Simulation summary

## SnS [P63mc], 119Sn Mössbauer spectrum
r2SCAN+rVV10 results
isomer shift at Sn nuclei (CaSnO3 or SnO2 standard): 3.28 mm/s
Sn quadrupole splitting: 0.98 mm/s
electric field gradient (EFG) V_zz at tin nuclei: -11.8 ×10²¹ V/m²
EFG asymmetry parameter η at the Sn site: 0.00

## orthorhombic VTi2B2 [Immm]
DFT-r2SCAN results
unscreened intraband plasma energy: 3.45 eV
smallest eigenvalue of the unscreened plasma frequency tensor: 2.46 eV
lowest bulk plasmon energy: 10.70 eV
solar energy absorption of an opaque layer: 44 %
T_vis of a 10 nm film: 23 %
width of the energy range where the principal components of Re ε differ in sign: 0.00 eV